Calculated properties

When an extra Nb atom in amorphous TaC (relaxed from the largest voids, mean over sites) is calculated with PBEsol on r2SCAN geometries (remark: the same calculation in r2SCAN missed its lab check; a learned potential made the glass; an estimate, as the glass settled further at some sites; the glass settled further at some sites; other atoms move most in some hops; single hops understate the barrier to diffusion), the saddle-point energy of the lowest-barrier hop relative to bulk Nb is 0.46 eV.
When Mn on Si's site in Si2N2O (space group Cmc21) (charge -1, spin 2, about C1 symmetry, nucleus: Si with 1 O at 1.64 Å and 3 N at 1.68 to 1.74 Å, 3.0 Å from the atom with the most spin) is calculated with hybrid DFT (HSE06), the spin density integrated over the atom's Voronoi cell is 0.009 electrons, the s-orbital spin population in the atom's PAW sphere is 0.002 electrons, the spin-up minus spin-down p occupation in the atom's PAW sphere is 0.003 electrons and the atomic d spin population ρd (PAW sphere) is 0.002 electrons.
When an O atom (neighbours Ga at 1.87 Å (which has 4 O), Ga at 1.88 Å (4 O), In at 2.07 Å (4 O)) in amorphous multicomponent oxide with In, Ga and Zn cations in a mole ratio of 10:1:1 (quenched sample no. 6, free of defects, convolved with a 1 eV broadening function, energies calibrated on the observed peak of ZnO) is calculated with r2SCAN with a full core hole (remark: such values missed their lab check; a learned potential made the glass), the onset energy of the oxygen K-edge NEXAFS spectrum at the 0.25 Mb level is 532.33 eV, the center of gravity of the O K-edge absorption from 528 to 548 eV is 538.52 eV, the E_peak (O K-edge XAS, peak 1 of 3) is 535.8 eV, the O K-edge absorption peak energy (2nd of 3 peaks) is 538.5 eV and the O K-edge XAS peak energy E_peak (3rd of 3) is 546.9 eV.
We ran DFT (r2SCAN) on planar-constrained hexagonal h-GaN with 12.5% of the cations replaced by Li and 25% by Si (zero stress, one Ga30Si12Li6N48 special quasirandom structure (SQS)) (remark: not checked against measurements) and found that its energy relative to the wurtzite phase is 419.5 meV per formula unit.